When In substituting for Bi (In_Bi) in La₄GeBiTe₂ (space group P2/m) (1 in every 4 substituted) is calculated with r2SCAN+SOC (remark: doubtful: it includes the strain energy of another functional's geometry), the energy of substitution is 1.81 eV.